Formula; Symmetry; Method; Remark; Magnetization M [μB/atom]; observed
Ca3Pd2Bi3; Cmcm; r²SCAN; -; 0.00; -
hexagonal GaNi3La2; P6_3/mmc, #194; r²SCAN; the magnetic order is undecided; 0.05; -
orthorhombic CsNO3; Pmmn, #59; r2SCAN+rVV10; -; 0.00; -
K2Si4O9; P63/m; r2SCAN+rVV10; -; 0.00; -
hexagonal SnNi4As3; P-6m2, #187; r²SCAN; -; 0.00; -
Sr3Ga3N5; C2/c; r²SCAN; -; 0.00; -
monoclinic CdC2O4; P2_1/c, #14; r2SCAN+rVV10; -; 0.00; -
AgHgSbSe2; P21/m; r2SCAN+rVV10; -; 0.00; -
orthorhombic WCa2SrN4; Pbca, #61; HSE06; -; 0.00; -
NiSc7Br12; R-3; r²SCAN; the magnetic order is undecided; 0.05; -
monoclinic Mo2ZrO8; C2/c, #15; r²SCAN; -; 0.00; -
aragonite-type LaBO3; -; r2SCAN+rVV10; -; 0.00; -
tetragonal AlCu2; I4/mmm, #139; r²SCAN; -; 0.00; -
pyrochlore V2Y2O7; -; r²SCAN; -; 0.18; -
BiWAsO6; Amm2; HSE06; -; 0.00; -
monoclinic Nb2CoCaBa2F14; C2/c, #15; r2SCAN+U; the magnetic order is undecided; 0.05; -
tetragonal Be2Mo2Ta; P4/mbm, #127; r²SCAN; -; 0.00; -
cubic AlNiTm4; F-43m, #216; r²SCAN; 4f moments left out; 0.00; -
tetragonal Zn4TiZr3; P4/mmm, #123; r²SCAN; the magnetic order is undecided; 0.00; -
orthorhombic FeMn3; Immm, #71; r2SCAN+rVV10; -; 0.00; -
ferroelectric TaLiO3; -; r2SCANh; -; 0.00; -
wurtzite GaN; P63mc; r2SCAN+D4; -; 0.00; -
Fe2CoGa; F-43m; OFR2; -; 1.34; Fe2CoGa (L2_1, Fm-3m): saturation moment per atom 1.27 μB
tetragonal Pd2SeS; P4_2, #77; r²SCAN; -; 0.00; -
Sr2Zn3O5; Amm2; HSE06; -; 0.00; -
hexagonal Nb3NiSe6; P6_322, #182; r²SCAN; -; 0.00; -
hexagonal Y2Ge; P-62m, #189; r2SCAN+rVV10; -; 0.66; -
tetragonal HgAg2I4; P-42m, #111; r2SCAN+rVV10; -; 0.00; -
orthorhombic Ga4SbP3; Amm2, #38; r2SCAN+rVV10; -; 0.00; -
GeSe2; C2/c; r2SCAN+rVV10; -; 0.00; -
cubic Zr2LiS4; Fd-3m, #227; r2SCAN+rVV10; -; 0.00; -
orthorhombic Na2KP; Pmmn, #59; HSEsol; -; 0.00; -